First-principles data

| formula | symmetry | case | theory | remark | result |
|---|---|---|---|---|---|
| a-Ga-Zn-O (cation ratio Ga:Zn = 5:1) | - | O atom (bonded to 2 Ga and 1 Zn at 1.82 to 1.98 Å), defect-free, quenched sample 7 | HSE06 on r2SCAN geometries | such values missed their lab check; a learned potential made the glass | nuclear quadrupole coupling constant C_Q of ¹⁷O 5.73 MHz |
| exchange reaction Ti(CH3)Cl3(g) + Al(C2H5)3(g) → Ti(C2H5)Cl3(g) + Al(C2H5)2(CH3)(g) | - | - | PBE0-D3(BJ)//ωB97X-D3(BJ) | not checked against measurements | H(products) − H(reactants) at 298 K -14.7 kJ/mol |
| TiSi2 | Cmcm, #63 | vacancy-mediated migration of W, on Ti's site, paired with a vacancy of Ti, axes a < c < b | optB86b-vdW on r2SCAN geometries | not checked against measurements; an upper bound; activation energies built on it missed their lab check | migration barrier Em (∥ [100]) 5.28 eV; upper bound on the migration barrier within the (010) plane 5.38 eV; upper-bound activation energy for migration in three dimensions 6.80 eV; maximum saddle-point energy of the dopant-moving jumps, with the lowest dopant–vacancy pair as zero 4.27 eV |
| single Ge adatom on a WSe2 monolayer | - | - | HSE06//r2SCAN+rVV10 | the same calculation in r2SCAN+rVV10 missed its lab check on barriers | lowest-barrier direction's hop activation energy 0.373 eV |
| beta-Ga2O3 | C2/m | F on O's site next to Ti on Ga's site, charge +1, spin 1/2, on the O site with 3 Ga at a mean 1.91 Å and the Ga site with 6 O at a mean 2.00 Å, about C1 symmetry, nucleus: Ga with 6 O at 1.93 to 2.09 Å, 3.03 Å from the atom with the most spin | PBEsol on HSE06 geometries | the isotropic part lacks core polarization | Fermi contact term for ⁶⁹Ga 309 MHz; ⁶⁹Ga anisotropic hyperfine parameter b (A∥ = a + 2b) 1.46 MHz |
| O-deficient site (V_O) with added F close to the a-HfO2/a-Al2O3 interface | - | 5.0 Å into the amorphous Al2O3 from interface 1 | r2SCAN | one site in one model; includes a wider rearrangement of the stack; a lower state of another sort isn't counted; an unsure charge correction; a lower structure may be missing; not checked against measurements | defect passivation energy, F2 molecule reference, mid-gap Fermi level of amorphous HfO2 (negative = energy released) -5.49 eV; energy change on passivation from HF, evolving 1/2 H2, with the Fermi level at midgap of amorphous HfO2 (exothermic < 0) -2.67 eV |
| SiF4 at the clean hexagonal La2O3(0001) surface | - | coverage 0.83 per nm², intact | HSE06-D3//r2SCAN+rVV10 | not checked against measurements | E_slab+ads − E_slab − E_ads,free -2.08 eV |
| porous organosilicate glass (SiCOH) with two methyl groups to three Si (modelled as Si27C18O45H54) | - | reaction Si-CH3 + HBr → Si-Br + CH4 of one molecule with one Si-CH3 bond, lowest found in a search over such bonds | r2SCAN+rVV10 | this method missed its lab check on reaction energies; the glass is a bond-switching model | reaction energy ΔE (from the isolated molecule and bare glass, byproduct released as gas, negative if favorable) -1.05 eV |